Compound; Symmetry; Theory; Remark; Highest-frequency Γ mode without LO–TO splitting [1/cm]
Ti2Sn3O10; Cmmm; rigid-ion Morse (force field); without LO-TO splitting; 873